## Au5Mn (Pmmn), biaxial ε∥ = +1.2%, (100) plane
SevenNet-0 (machine-learned potential) results
strain energy: 0.655 meV per atom
average in-plane normal stress (+ tensile, − compressive): 0.493 GPa

## cassiterite (O2Sn), +1.6% uniaxial deformation along [110]
r2SCAN+rVV10 results
strain energy: 3.428 meV per atom
applied uniaxial stress (σ > 0 for tension): 5.648 GPa

## NbO4V (P21/m), [001], [100] shear strain component = +6.75%
PET-OMat-S (machine-learned potential) results
strain energy: 4.570 meV per atom
stress in shear: 1.169 GPa

## wadsleyite (Mg2SiO4) (Imma), +2.4% biaxial strain in the (001) plane
GGA-PBEsol results
strain energy: 10.87 meV per atom
average in-plane normal stress (+ tensile, − compressive): 7.444 GPa